Relaxed structures from a DFT study of N on As's site at the perfect screw dislocation in GaAs (F-43m)

They can include metastable forms and reference structures, such as a clean host or a free molecule. Learned potentials proposed many of the starting structures, and made any amorphous part.

The defect in the dipole's cell (As287Ga288N, charge +2), relaxed in r2SCAN:
576
Lattice="21.2493 -19.6576 2.0034 20.655 19.6576 -2.0062 0 0 16.0337" pbc="T T T"
Ga 30.116 10.221 -0.987
As 13.839 9.355 -0.751
As 27.791 9.435 -0.776
Ga 13.834 6.899 -0.681
As 25.477 6.18 -0.593
Ga 16.154 10.181 -0.599
Ga 23.126 10.256 -0.585
As 16.154 12.636 -0.555
Ga 25.433 13.551 -0.607
As 18.509 6.124 -0.516
Ga 20.819 6.963 -0.506
As 20.811 9.42 -0.541
As 23.116 12.715 -0.516
Ga 18.461 13.475 -0.473
Ga 18.536 3.671 -0.372
As 18.437 15.93 -0.317
Ga 20.734 16.782 -0.296
Ga 33.508 0.128 0.014
Ga 40.698 0.396 0.026
As 20.646 19.233 -0.028
Ga 5.783 0.483 0.109
As 25.727 -3.64 0.379
Ga 14.12 -2.956 0.382
As 5.685 2.924 0.384
Ga 35.94 3.553 0.434
Ga 28.044 -2.811 0.451
As 33.623 2.645 0.584
Ga 8 3.701 0.619
As 11.852 -3.885 0.691
As 8.008 6.169 0.732
As 30.423 -6.915 0.839
Ga 11.814 -6.303 0.769
Ga 31.311 6.923 0.873
As 10.337 9.409 0.98
As 31.296 9.385 0.965
As 9.463 -6.98 1.11
As 28.985 6.135 1.148
Ga 10.327 6.947 1.061
Ga 32.729 -6.115 1.209
Ga 28.963 3.676 1.152
Ga 12.667 10.18 1.213
As 32.728 -3.636 1.317
As 12.721 2.786 1.326
Ga 26.623 10.267 1.263
As 26.62 12.731 1.348
As 15.013 6.094 1.367
Ga 24.303 6.992 1.42
As 17.322 9.378 1.421
As 24.3 9.449 1.401
Ga 14.988 13.438 1.445
Ga 7.04 -2.771 1.522
As 26.659 2.914 1.529
Ga 15.024 3.635 1.514
As 21.99 6.156 1.504
Ga 17.327 6.922 1.467
Ga 19.635 10.215 1.465
As 19.626 12.671 1.524
Ga 21.934 13.512 1.513
As 4.74 -3.644 1.579
Ga 35.048 -2.928 1.648
Ga 22.011 3.701 1.638
As 10.707 -0.569 1.66
As 19.71 2.851 1.665
As 21.898 15.966 1.68
Ga 26.752 0.481 1.823
As 24.458 -0.391 1.948
Ga 12.94 0.37 1.915
As 17.503 -0.451 2.017
As 34.892 -0.483 1.977
Ga 2.271 0.435 2.001
Ga 19.796 0.402 1.956
Ga 37.209 0.365 2.033
As 6.952 -0.334 2.093
As 19.999 -16.81 2.296
Ga 22.302 -15.956 2.308
As 22.22 -3.682 2.286
Ga 17.57 -2.906 2.274
Ga 24.529 -2.837 2.323
As 22.285 -13.5 2.447
As 19.934 -6.987 2.444
Ga 22.247 -6.143 2.447
As 15.27 -3.754 2.402
As 37.166 2.807 2.392
Ga 4.53 3.73 2.406
Ga 17.614 -12.765 2.493
Ga 24.596 -12.66 2.519
As 17.621 -10.299 2.545
As 24.599 -10.199 2.549
Ga 19.936 -9.451 2.495
Ga 15.281 -6.212 2.54
As 15.297 -13.624 2.59
As 26.923 -6.897 2.609
As 29.272 -3.619 2.625
Ga 10.61 -2.917 2.61
Ga 26.913 -9.355 2.682
As 9.171 3.014 2.721
Ga 32.539 3.604 2.686
Ga 12.97 -9.491 2.753
As 12.971 -7.038 2.769
Ga 29.257 -6.094 2.794
As 32.48 6.073 2.819
Ga 30.12 10.231 3.018
Ga 9.069 0.609 3.067
As 11.519 6.111 3.133
As 33.924 -7.027 3.208
Ga 8.292 -6.107 3.177
As 30.157 2.983 3.17
Ga 11.518 3.644 3.228
Ga 27.801 6.963 3.198
As 27.796 9.428 3.225
Ga 13.837 6.918 3.334
As 13.831 9.377 3.268
As 8.313 -3.634 3.357
Ga 31.578 -2.962 3.375
As 25.475 6.179 3.412
Ga 16.152 10.182 3.414
Ga 23.121 10.25 3.422
Ga 25.428 13.543 3.392
Ga 25.481 3.73 3.543
As 18.5 6.113 3.493
Ga 20.812 6.955 3.502
As 20.806 9.412 3.466
As 16.149 12.637 3.462
As 23.113 12.707 3.49
Ga 18.457 13.478 3.54
As 36.242 -3.769 3.61
Ga 3.543 -2.836 3.642
As 16.212 2.814 3.578
Ga 18.523 3.656 3.636
Ga 38.532 -2.911 3.715
As 23.182 2.884 3.656
As 18.433 15.933 3.704
Ga 20.729 16.787 3.722
Ga 23.263 0.435 3.915
Ga 29.883 0.72 3.852
As 38.455 -0.46 3.974
As 3.378 -0.396 3.991
As 20.979 -0.424 3.967
As 27.789 -0.404 3.958
Ga 16.259 0.373 3.962
Ga 40.743 0.397 4.012
As 20.633 19.237 4.008
As 13.933 -0.481 4.065
Ga 5.646 0.438 4.073
Ga 33.949 0.384 4.113
As 23.476 -16.773 4.289
Ga 18.82 -16.003 4.329
As 18.741 -3.727 4.289
Ga 21.041 -2.876 4.257
Ga 18.765 -6.185 4.441
As 25.697 -3.648 4.402
Ga 14.076 -2.928 4.388
As 5.705 2.908 4.395
As 18.802 -13.546 4.478
As 25.761 -13.473 4.529
Ga 21.113 -12.701 4.459
As 21.108 -10.242 4.502
Ga 23.422 -9.404 4.538
As 16.457 -7.027 4.528
As 23.415 -6.943 4.479
Ga 28.024 -2.861 4.521
As 31.745 -0.636 4.486
Ga 36.002 3.632 4.457
Ga 14.149 -12.78 4.634
Ga 16.459 -9.485 4.564
Ga 25.731 -6.111 4.572
As 33.693 2.791 4.635
Ga 28.074 -12.652 4.7
As 14.148 -10.325 4.708
As 28.078 -10.199 4.708
As 11.743 -3.668 4.676
Ga 7.993 3.834 4.68
Ga 11.762 -6.155 4.768
As 7.985 6.256 4.758
Ga 30.406 -9.426 4.94
As 30.419 -6.972 4.859
Ga 31.302 6.926 4.885
As 10.339 9.412 4.998
As 31.294 9.388 4.968
As 9.454 -6.96 5.123
Ga 10.331 6.956 5.072
Ga 32.773 -6.31 5.215
As 28.965 6.172 5.188
As 32.814 -3.893 5.312
Ga 28.926 3.728 5.294
Ga 12.667 10.178 5.259
Ga 26.613 10.268 5.26
As 12.715 2.738 5.367
As 15.006 6.081 5.381
Ga 24.3 6.989 5.43
As 17.322 9.372 5.431
As 24.296 9.444 5.406
As 26.606 12.725 5.352
Ga 7.058 -2.812 5.497
Ga 15.021 3.613 5.535
As 21.989 6.152 5.51
Ga 17.324 6.913 5.478
Ga 19.635 10.213 5.475
As 19.629 12.672 5.534
Ga 14.983 13.438 5.466
Ga 21.94 13.515 5.521
As 4.744 -3.659 5.58
Ga 35.088 -2.966 5.622
As 26.624 2.91 5.559
Ga 22.009 3.698 5.647
Ga 9.032 0.557 5.675
As 19.708 2.849 5.669
As 21.91 15.973 5.688
Ga 19.789 0.398 5.925
Ga 26.617 0.472 5.914
As 17.504 -0.46 5.959
As 35.146 -0.517 5.996
As 6.823 -0.39 6.026
As 24.354 -0.398 5.98
Ga 37.387 0.368 6.047
Ga 12.846 0.33 6.131
Ga 2.271 0.435 6.053
As 20.004 -16.812 6.301
Ga 22.305 -15.964 6.311
As 22.2 -3.689 6.301
Ga 17.562 -2.911 6.267
Ga 24.5 -2.841 6.347
As 15.263 -3.762 6.382
As 37.199 2.805 6.398
Ga 4.527 3.729 6.39
As 22.287 -13.507 6.454
Ga 17.634 -12.737 6.505
Ga 24.597 -12.666 6.529
Ga 19.939 -9.443 6.507
As 19.927 -6.984 6.458
Ga 15.28 -6.219 6.534
Ga 22.237 -6.146 6.462
As 15.322 -13.571 6.611
As 17.627 -10.28 6.559
As 24.59 -10.211 6.558
As 26.901 -6.935 6.615
As 29.236 -3.684 6.634
Ga 12.967 -9.49 6.727
Ga 26.908 -9.392 6.686
As 12.963 -7.033 6.716
As 9.165 2.873 6.656
Ga 29.227 -6.141 6.799
Ga 10.609 -3.017 6.822
Ga 32.445 3.633 6.757
As 32.468 6.096 6.837
As 31.673 -0.647 7.003
Ga 30.115 10.228 7.027
As 10.692 -0.59 7.081
As 11.504 6.107 7.141
Ga 8.272 -6.115 7.195
Ga 31.582 -3.075 7.219
As 30.118 2.866 7.228
Ga 11.474 3.644 7.206
Ga 27.771 7.02 7.214
As 27.781 9.463 7.231
As 33.917 -7.033 7.286
Ga 13.832 6.903 7.348
As 13.833 9.361 7.292
As 8.271 -3.656 7.395
As 25.465 6.183 7.425
Ga 16.153 10.178 7.425
Ga 23.128 10.255 7.431
Ga 25.436 13.547 7.406
As 18.512 6.121 7.503
Ga 20.823 6.959 7.513
As 20.814 9.416 7.476
As 16.149 12.632 7.474
As 23.118 12.713 7.501
Ga 18.457 13.475 7.55
As 36.219 -3.769 7.636
Ga 3.558 -2.828 7.647
As 16.24 2.817 7.595
Ga 18.539 3.667 7.648
Ga 25.472 3.732 7.578
Ga 38.513 -2.913 7.735
As 23.169 2.887 7.673
As 18.431 15.93 7.713
Ga 20.728 16.783 7.728
As 27.742 -0.415 7.923
Ga 33.826 0.305 7.93
Ga 23.188 0.438 7.947
As 3.473 -0.383 8.014
As 20.908 -0.423 7.987
Ga 16.431 0.379 7.965
As 20.634 19.232 8.017
As 14.189 -0.503 8.052
As 38.445 -0.467 8.054
Ga 40.723 0.395 8.057
Ga 5.779 0.483 8.131
Ga 29.935 0.573 8.224
As 23.471 -16.769 8.303
Ga 18.839 -15.994 8.342
As 18.721 -3.721 8.299
Ga 21.021 -2.874 8.27
As 25.683 -3.664 8.402
Ga 14.122 -2.955 8.398
As 5.684 2.925 8.405
Ga 35.977 3.603 8.448
As 18.812 -13.54 8.486
As 25.763 -13.472 8.543
Ga 21.12 -12.7 8.467
As 21.11 -10.244 8.511
Ga 23.422 -9.407 8.549
As 16.443 -7.016 8.54
As 23.41 -6.95 8.488
Ga 18.753 -6.18 8.453
Ga 27.992 -2.831 8.51
Ga 16.451 -9.475 8.577
Ga 25.722 -6.119 8.58
As 33.669 2.728 8.609
Ga 7.999 3.703 8.64
Ga 14.139 -12.751 8.65
Ga 28.07 -12.631 8.746
As 14.13 -10.288 8.718
As 28.076 -10.182 8.735
As 11.854 -3.883 8.706
Ga 11.816 -6.3 8.785
As 8.008 6.171 8.754
As 30.407 -6.955 8.871
Ga 31.297 6.954 8.901
Ga 30.409 -9.413 8.956
As 10.335 9.415 9.01
As 31.298 9.41 8.984
As 9.464 -6.974 9.124
Ga 10.328 6.952 9.085
Ga 32.719 -6.166 9.241
Ga 28.954 3.828 9.226
As 28.948 6.249 9.183
As 32.701 -3.703 9.342
As 12.724 2.787 9.346
Ga 12.656 10.214 9.255
Ga 26.622 10.274 9.286
As 15.016 6.094 9.389
Ga 24.305 6.997 9.444
As 17.325 9.378 9.442
As 24.301 9.452 9.419
As 26.621 12.736 9.365
Ga 7.041 -2.771 9.539
Ga 15.027 3.635 9.534
As 21.993 6.155 9.526
Ga 17.331 6.921 9.486
Ga 19.637 10.214 9.483
As 19.626 12.67 9.544
Ga 14.974 13.458 9.464
Ga 21.935 13.511 9.531
As 4.742 -3.647 9.595
Ga 35.024 -2.932 9.625
As 26.667 2.902 9.55
As 10.712 -0.568 9.676
As 19.711 2.85 9.689
Ga 22.013 3.699 9.668
As 21.897 15.965 9.7
Ga 12.946 0.37 9.933
Ga 26.6 0.433 9.889
As 17.501 -0.451 10.042
As 34.869 -0.5 9.997
As 24.333 -0.396 9.979
Ga 2.262 0.435 10.033
Ga 19.791 0.403 9.993
As 6.954 -0.334 10.111
Ga 37.187 0.355 10.056
As 20.008 -16.81 10.317
Ga 22.308 -15.955 10.328
As 22.199 -3.689 10.305
Ga 17.57 -2.905 10.295
Ga 24.499 -2.836 10.347
As 15.27 -3.751 10.421
As 37.165 2.803 10.405
Ga 4.53 3.735 10.427
As 22.287 -13.499 10.466
Ga 17.629 -12.748 10.51
Ga 24.596 -12.66 10.538
Ga 19.938 -9.446 10.514
As 19.928 -6.987 10.464
Ga 22.237 -6.145 10.469
As 15.315 -13.589 10.606
As 17.625 -10.287 10.563
As 24.596 -10.2 10.568
As 26.912 -6.901 10.625
Ga 15.283 -6.207 10.559
As 29.261 -3.617 10.614
Ga 10.613 -2.915 10.627
Ga 26.908 -9.355 10.7
Ga 30.105 0.582 10.721
As 9.173 3.016 10.739
Ga 32.484 3.641 10.734
Ga 12.973 -9.479 10.772
As 12.973 -7.028 10.787
Ga 29.236 -6.076 10.804
As 32.489 6.103 10.831
Ga 30.122 10.243 11.041
Ga 9.072 0.61 11.082
As 30.14 2.985 11.148
Ga 8.295 -6.104 11.194
Ga 11.52 3.646 11.247
As 11.521 6.114 11.153
Ga 27.794 7.002 11.249
As 33.898 -6.982 11.276
Ga 31.549 -2.787 11.327
As 13.831 9.387 11.289
As 27.793 9.457 11.26
As 8.316 -3.632 11.373
As 25.477 6.184 11.436
Ga 13.838 6.925 11.352
Ga 16.151 10.195 11.43
Ga 23.124 10.25 11.442
Ga 25.431 13.54 11.414
Ga 25.501 3.728 11.545
As 18.504 6.112 11.512
Ga 20.816 6.955 11.522
As 20.81 9.412 11.485
As 16.142 12.651 11.477
As 23.116 12.706 11.508
As 36.203 -3.751 11.621
As 16.216 2.812 11.598
Ga 18.452 13.484 11.555
Ga 38.497 -2.905 11.733
Ga 3.543 -2.84 11.661
As 23.196 2.888 11.685
Ga 18.526 3.656 11.659
As 18.418 15.939 11.716
Ga 20.718 16.787 11.737
As 27.943 -0.3 11.827
As 38.384 -0.457 12.029
As 3.381 -0.398 12.013
As 20.978 -0.419 12.015
Ga 16.263 0.372 11.988
Ga 23.262 0.439 11.981
Ga 40.691 0.394 12.05
As 20.622 19.238 12.023
As 13.936 -0.48 12.086
Ga 33.69 0.27 12.116
Ga 5.648 0.44 12.091
As 23.476 -16.77 12.312
Ga 18.818 -16.005 12.347
As 18.743 -3.723 12.312
Ga 21.043 -2.871 12.283
As 31.439 -0.567 12.315
As 25.72 -3.619 12.401
Ga 14.079 -2.927 12.408
As 5.707 2.91 12.413
As 18.805 -13.546 12.495
As 25.765 -13.465 12.549
Ga 21.116 -12.698 12.478
As 21.114 -10.237 12.52
As 16.46 -7.02 12.548
As 23.427 -6.931 12.496
Ga 18.767 -6.18 12.463
Ga 28.025 -2.721 12.466
Ga 35.972 3.611 12.462
Ga 16.464 -9.477 12.584
Ga 23.428 -9.392 12.557
Ga 25.743 -6.079 12.588
As 33.678 2.741 12.619
Ga 14.155 -12.762 12.653
Ga 28.077 -12.637 12.72
As 14.154 -10.31 12.726
As 28.086 -10.18 12.725
As 11.746 -3.663 12.694
Ga 7.995 3.84 12.697
Ga 11.764 -6.15 12.788
As 7.989 6.264 12.774
As 30.423 -6.923 12.869
Ga 31.306 6.932 12.898
Ga 30.408 -9.383 12.96
As 10.34 9.431 13.009
As 31.298 9.393 12.988
As 9.456 -6.95 13.143
Ga 10.332 6.971 13.086
Ga 28.986 3.686 13.226
As 28.984 6.149 13.204
Ga 32.739 -6.142 13.27
Ga 12.662 10.213 13.267
Ga 26.615 10.27 13.296
As 32.721 -3.696 13.373
As 12.716 2.736 13.383
As 15.009 6.077 13.391
Ga 24.303 6.99 13.448
As 17.323 9.376 13.443
As 24.297 9.446 13.429
As 26.606 12.727 13.38
Ga 7.061 -2.813 13.513
Ga 15.021 3.611 13.55
As 21.991 6.155 13.532
Ga 17.324 6.917 13.492
Ga 19.636 10.216 13.489
As 19.63 12.674 13.545
Ga 14.979 13.466 13.481
Ga 21.941 13.516 13.536
As 4.748 -3.662 13.597
Ga 35.032 -2.935 13.632
As 26.673 2.919 13.559
Ga 9.035 0.558 13.689
As 19.713 2.851 13.692
Ga 22.015 3.701 13.664
As 21.91 15.973 13.698
Ga 26.805 0.475 13.839
As 17.509 -0.457 13.988
As 6.828 -0.391 14.04
As 24.489 -0.372 13.997
Ga 19.794 0.401 13.964
As 34.94 -0.511 14.053
Ga 12.843 0.33 14.149
Ga 37.219 0.349 14.091
Ga 2.264 0.437 14.068
As 19.994 -16.811 14.323
Ga 22.3 -15.96 14.332
As 22.226 -3.673 14.319
Ga 17.565 -2.908 14.29
Ga 24.533 -2.82 14.349
As 15.266 -3.759 14.402
As 37.165 2.795 14.414
Ga 4.527 3.734 14.405
As 22.292 -13.499 14.473
Ga 17.629 -12.742 14.52
Ga 24.605 -12.647 14.547
Ga 19.942 -9.439 14.525
As 19.938 -6.978 14.476
Ga 22.251 -6.134 14.478
As 15.319 -13.583 14.622
As 17.63 -10.281 14.576
As 24.611 -10.184 14.574
As 26.955 -6.869 14.624
Ga 15.282 -6.216 14.554
As 29.345 -3.513 14.605
Ga 12.97 -9.486 14.746
Ga 26.932 -9.341 14.701
As 12.965 -7.029 14.735
As 9.166 2.873 14.67
Ga 32.526 3.631 14.717
Ga 29.285 -6.001 14.801
Ga 10.609 -3.017 14.84
As 32.484 6.091 14.842
As 10.69 -0.59 15.099
Ga 8.272 -6.114 15.217
As 30.22 2.802 15.157
Ga 11.474 3.645 15.219
As 11.505 6.108 15.151
Ga 27.798 6.981 15.229
As 33.911 -6.989 15.288
Ga 31.646 -2.551 15.328
As 8.271 -3.655 15.414
Ga 30.332 0.355 15.437
As 36.199 -3.742 15.646
As 16.238 2.817 15.61
Ga 25.485 3.728 15.552
Ga 38.496 -2.91 15.749
Ga 3.559 -2.829 15.661
As 23.186 2.885 15.686
N 31.789 -0.693 15.842
As 28.014 -0.377 15.922
As 38.411 -0.462 16.048
As 3.479 -0.384 16.021
As 20.965 -0.414 16.006
Ga 16.423 0.38 15.984
Ga 23.271 0.434 15.95
As 14.183 -0.504 16.07
As 23.47 -16.767 16.32
As 18.734 -3.715 16.317
Ga 21.038 -2.866 16.284
Ga 18.814 -16.004 16.359
As 18.804 -13.547 16.502
Ga 21.115 -12.7 16.483
As 21.116 -10.24 16.526
As 23.432 -6.936 16.502
Ga 18.76 -6.175 16.469
As 25.767 -13.465 16.558
Ga 16.454 -9.475 16.593
Ga 23.43 -9.396 16.564
As 16.448 -7.014 16.557
Ga 25.751 -6.099 16.588
Ga 14.148 -12.754 16.663
As 14.135 -10.291 16.734
As 28.085 -10.165 16.748
Ga 28.074 -12.618 16.759
Ga 30.415 -9.384 16.964
